DFT results

Formula; Case; Functional; Remark; Transition level above valence band of monoclinic HfO2 (+1/0) [eV]
an O vacancy with added H near the interface of monoclinic HfO2(001) on amorphous SiO2; 0.6 Å into the amorphous SiO2 from interface 1; TASK; "one site in one model; a metastable level in HSE06; the same calculation in HSE06 missed its lab check"; 4.78